Simulation summary

Compound  System  Functional  Remark  Zn 2p binding energy shift scatter (1σ, 11 sites where the selected atom is Zn) [eV]
amorphous InGaZnO4 generated with a cooling rate of 270 K/ps  metal with a share of the trapped electrons at an O vacancy holding one H (charge -1; with two electrons trapped on metals)  LAK ΔSCF on r2SCAN geometries  not checked against measurements; a learned potential made the glass; most sites may ionize in a larger cell; most sites include a lasting rearrangement of the glass; most sites are probably less stable than at charge +1  0.46